Calculated properties

At the rev-vdW-DF2//r2SCAN+rVV10 level, Co(CO)₃(NO)/a-Al₂O₃ with 7.2 surface OH groups per nm² (molecular adsorption, coverage 0.90 nm⁻²) (remark: not checked against measurements; one small patch, and a learned potential made the glass; the surface is metastable, as it has a lower form) shows an adsorption energy, negative when adsorption is favourable of -0.52 eV.
At the rev-vdW-DF2 level, CH₃CH(CH₃)OH adspecies on the Al termination of Al₃Ti(110) (remark: this method missed its lab check) shows a surface binding energy of the adsorbate, E_b (negative if bound) of -0.83 eV and a ΔE_form with CH₄, H₂O and H₂ gases as the energy reference of 1.30 eV.
According to rev-vdW-DF2//r2SCAN+rVV10, CF₃COOH on hydroxylated anatase TiO₂(001) with 4.7 terminal OH per nm² (molecular adsorption, coverage 0.78 nm⁻²) (remark: not checked against measurements; the real surface's reconstruction is left out) has an adsorption energy, negative when adsorption is favourable of -0.83 eV.
At the r2SCAN+rVV10 level, SiMeCl3 adsorbed on hydroxylated monoclinic ZrO2(-111), with 4.5 bridging OH per nm² (molecular adsorption, coverage 0.75 nm⁻²) (remark: not checked against measurements; partly dissociated, with a bond stretched by over 18%; at best metastable, as a reacted form is lower in r2SCAN+rVV10; a bond of the surface opens) shows an adsorption energy, negative when adsorption is favourable of -1.81 eV.